First-principles data

Ca4Zn4S5Se3 [P3m1] by r2SCAN meta-GGA -> energy of formation -1.41 eV/atom
CaLuZn [I4mm] by r2SCAN+SOC -> energy of formation -0.16 eV/atom
Ta3NbAsSb3 [Cm] by DFT-LDA (remark: doubtful: it includes the strain energy of another functional's geometry) -> energy of formation -0.19 eV/atom
Pb7Ge9 [P3m1] by GGA-PBEsol -> energy of formation 0.30 eV/atom
SrSiN2 [I-42d, No. 122] by r2SCAN meta-GGA -> energy of formation -1.33 eV/atom
Pd2CuSn2 [P-3m1, No. 164] by AM05 -> energy of formation -0.37 eV/atom
SnGe12Si3 [P3m1, No. 156] by DFT-LDA -> energy of formation 0.04 eV/atom
ZnGaPS [R3m, No. 160] by r2SCAN meta-GGA -> energy of formation -0.74 eV/atom
Co4GaAl3 [Pmmm, No. 47] by r2SCAN+rVV10 -> energy of formation -0.46 eV/atom
Sc3MoRu4 [P4/mmm] by SevenNet-0 (machine-learned potential) -> energy of formation -0.48 eV/atom
Ag4Mg2InGa [P4/mmm] by r2SCAN meta-GGA -> energy of formation -0.14 eV/atom
Ca6MgCd3Ga2 [I4mm, No. 107] by r2SCAN+D3(BJ) -> energy of formation -0.37 eV/atom
SrCaNCl [R-3m] by GGA-PBEsol -> energy of formation -1.58 eV/atom
Ba2AuBi [Fm-3m, No. 225] by GGA-PBEsol -> energy of formation -0.84 eV/atom
HfTiRh6 [P4/mmm] by BLYP -> energy of formation -0.69 eV/atom
Ti2Pt2GeSn [R3m, No. 160] by r2SCAN meta-GGA -> energy of formation -0.94 eV/atom
Ag4Co [I4/m, No. 87] by AM05 (remark: doubtful: it includes the strain energy of another functional's geometry) -> energy of formation 0.29 eV/atom
Cd6MgS7 [R3m] by AM05 (remark: doubtful: it includes the strain energy of another functional's geometry) -> energy of formation -0.68 eV/atom
RbInPH [P63mc] by r2SCAN meta-GGA -> energy of formation -0.42 eV/atom
BaAu3In [I4mm, No. 107] by GGA-PBEsol -> energy of formation -0.48 eV/atom
YSc2Cu3O6 [C2/m, No. 12] by MACE-MPA-0 (machine-learned potential) -> energy of formation -2.49 eV/atom
BaCaCu2Ga2 [P-3m1, No. 164] by r2SCAN+D3(BJ)+SOC -> energy of formation -0.28 eV/atom
Cd2Hg2ZnS5 [Imm2] by LAK (remark: doubtful: it includes the strain energy of another functional's geometry) -> energy of formation -0.60 eV/atom
Cd3ZnHgSe4Te [Cm, No. 8] by vdW-DF (remark: doubtful: it includes the strain energy of another functional's geometry) -> energy of formation -0.51 eV/atom